HSE06 predicts that USbSe (space group P4/nmm) has a near-Fermi-level density of states (DOS, window half-width ≈ 0.2 eV) of 0.310 states/eV per atom, a spin polarisation in the vicinity of the Fermi level of 50.19 % and a largest single-site spin moment (m_max) of 2.551 μB. In experiments on it, the ordered moment is 1.5 μB (ZrSiS type, for U).